DFT results

1. HCHO(ads) → HCO(ads) + H(ads) on Ru(0001) at a CO precoverage of 9.8 nm⁻², supercell area of 1.02 nm²: harmonic transition-state theory on r2SCAN+rVV10//rev-vdW-DF2 (remark: the same calculation in rev-vdW-DF2 missed its lab check on clean surfaces' barriers; any barrier to entering the layer is left out) log10 of the reactive sticking coefficient at 300 °C, neglecting site blocking by the layer 0.0
2. alpha-quartz silica, potassium-carbon pair (Kᵢ–C_O), charge +1, spin 1, about C1 symmetry, nucleus: O with 2 Si at 1.62 to 1.63 Å and 1 K at 3.21 Å, 2.74 Å from the atom with the most spin: PBEsol on HSE06 geometries a_iso(¹⁷O) -12.8 MHz, A_dip(¹⁷O) (A∥ = A_iso + 2A_dip) -1.87 MHz, eQV_zz/h at the ¹⁷O nucleus -4.94 MHz, local spin population from Voronoi analysis 0.034 electrons
3. tantalum nitride (Fm3̄m), self-supporting film (orientation (100), thickness 1.32 nm), at 300 K, for charge transport in the [001] direction in a slab of 6 atomic planes: RPBE on rescaled r2SCAN geometries (remark: not checked against measurements) width-normalized ballistic conductance 16.7 G₀/nm, specific ballistic conductance Gb/A 0.970 ×10¹⁵ S/m², Sharvin conductance per unit area relative to the bulk value 0.668, ratio of electrical conductivity to that of the bulk for a common constant relaxation time 0.527
4. clean (001) face of TiSi₂ in the C54 structure, surface Ti atom (bonded to H and 8 Si; level with the adsorbate-free surface's top heavy atom) beside intact adsorbed SiH3(NiPr2), at a coverage of 0.64/nm²: r2SCAN+rVV10 (remark: the thin slab distorts; the surface is metastable, as it has a lower form; a bond of the surface opens) length of the Ti–H bond 1.91 Å, smallest bond length d(Ti–Si) 2.57 Å, largest bond length d(Ti–Si) 2.78 Å
5. substitutional N on the O site in amorphous Ga-Zn-O (Ga:Zn = 1:1), O site originally coordinated by two Ga (1.85, 1.89 Å) and one Zn (1.97 Å), Fermi level at the CBM, referenced to ½N₂ and ½O₂: HSE06 (relaxed in HSE06) (remark: a learned potential made the glass; not checked against measurements, and a related check on crystals missed; one site in one model) formation energy at charge +1 6.36 eV, formation energy at charge 0 4.65 eV
6. fcc Cu Σ13 (320)[001] symmetric tilt grain boundary containing Ta, one solute per 0.69 nm² of boundary area: RPBE (remark: only its sign in r2SCAN was checked against measurements) Rice-Wang change in work of separation per solute atom, solute at its most stable site on either fracture surface (negative if embrittling) 0.26 eV
7. intermediate in the aqueous cleavage of the Ge-H bond of GeH(SiH3)2-H (a cluster model of SiGe) by OH⁻ with N(CH3)4⁺, 3 further explicit waters, etchant at 1 mol/L, its parts already together, direct path with no adduct; at this point: with the bond broken and a new group on the center: ωB97M-V/SMD//B3LYP-D4 IAO-derived charge of the germanium center 0.47 e, leaving H atom charge (IAO) -0.58 e, Wiberg bond index of the newly formed Ge–O bond 0.75
8. cluster of 3 Fe atoms on Si(111) with each top Si atom bonded to one CH₃, lowest-energy structure found, unreacted with the surface: rev-vdW-DF2 (remark: the same calculation in r2SCAN+rVV10 missed its lab check; an atom lies within the surface; the lowest form lies wholly beneath the top layer; the flat form isn't level) energy per atom relative to the bulk metal 1.44 eV, E_bind per atom, free-atom reference (positive = stable) 3.59 eV
9. HZO (Pc), antimony substitutional on hafnium (Sb_Hf), net spin moment: 1 μB for charge -2, 0 μB for charge -3, metastable defect configuration for charge -3: r2SCAN (remark: one charge is never the lowest (negative U); the same atoms are lower as another defect; such energies were too low in their lab check) vertical absorption energy for exciting an electron from the defect at charge -3 to the conduction band 1.38 eV
10. regular Al-O bond near the interface of Al₂O₃ on 4H-SiC(0001), 1.3 Å into the amorphous Al2O3 from interface 1, the Si face, (0001), of 4H-SiC against Al2O3, total charge 0, reaction: Al-O + H2O → Al-OH + H-O: HISS (remark: one path at one site in one model; an end point may not be fully relaxed; not checked against measurements) energy of the reaction-path starting point relative to the neutral site and H₂O at infinite separation -0.31 eV, final-state energy, EFS, with the bare neutral site and H₂O in the gas phase as the energy zero 0.81 eV
11. Si₂H₆* → SiH₃SiH₂* + H*, Ni/Si-terminated NiSi(111), 1.3 iPr-amd nm⁻² precoverage, 1.54 nm² cell, iPr-amd: N,N'-diisopropylacetamidinate: harmonic transition-state theory on RPBE//rev-vdW-DF2 (remark: the layer rearranges into a higher form than its reference, and a lower one may exist; the barrier may be far too high, as the top wasn't joined to the reactant; no saddle, as the path falls straight to the products) log10 of the backward rate constant in site⁻¹ s⁻¹ at 300 °C and unit coverages 1.1
12. zinc-blende SiGe (F-43m), Ag on Si's site, an ordered alloy, charge +1, spin 1, about Cs symmetry: HSE06 summed spin population Σρ(Ag) 0.28 electrons, summed spin population Σρ(Ge) 1.23 electrons, summed spin population Σρ(Si) 0.49 electrons